{"compound": "PtCu2In", "space_group": "I-4m2", "method": "SevenNet-0 (machine-learned potential)", "shear modulus (VRH average) [GPa]": 25.76, "VRH-averaged elastic modulus E [GPa]": 72.63, "elastic tensor component C11 [GPa]": 160.8, "elastic tensor component C12 [GPa]": 119.8, "elastic tensor component C13 [GPa]": 122.7, "elastic tensor component C33 [GPa]": 158.5}